Calculated properties

Compound; Space group; System; Method; Result
rhombohedral Al7P3As4; R3m, rhombohedral; lattice fixed to that of Ga7P3As4; r2SCAN; "⟨d_NN⟩ 2.400 Å; mean bond length between the Al site and its 4 nearest neighbours 2.414 Å"
tetragonal ZnAl2SiP4; I-42m, tetragonal; -; PBEsol; E_f -0.44 eV atom⁻¹